Calculated properties

* Hf$_{5}$C$_{2}$N$_{3}$ (I4/mmm, no. 139), (110)-oriented surface, 9.1 Å film: DFT-PBEsol vacuum work function 2.7 eV
* SrNi$_{2}$Ge$_{2}$ (I4/mmm, no. 139), (101)-oriented surface, 11.5 Å film: DFT-PBE vacuum work function 4.3 eV
* HfReSi (P-62m, no. 189), (10-10)-oriented surface, 6.0 Å film: DFT-PBEsol vacuum work function 4.2 eV
* ordered Hf$_{0.5}$Ti$_{0.5}$N (P-6m2, no. 187), (11-20)-oriented surface, 6.1 Å film: DFT-PBE vacuum work function 3.6 eV
* NbSnPtSe$_{2}$S$_{4}$, freestanding sheet: optB88-vdW (remark: doubtful) vacuum work function 5.1 eV
* tetragonal cesium superoxide (I4/mmm, no. 139), (001)-oriented surface, 14.3 Å film: DFT-PBEsol vacuum work function 4.1 eV
* MgAg3, (111) film, about 7 Å thick, with Ti for the outermost Mg: DFT (LDA) vacuum work function 4.4 eV
* Ti$_{4}$NbRu$_{5}$ (P4/m, no. 83), (101)-oriented surface, 11.2 Å film: r2SCAN+rVV10 vacuum work function 3.8 eV